* post-aragonite CaCO3 (space group #59): r²SCAN (remark: doubtful) orientationally averaged effective hole mass (harmonic average) 1.423 m_e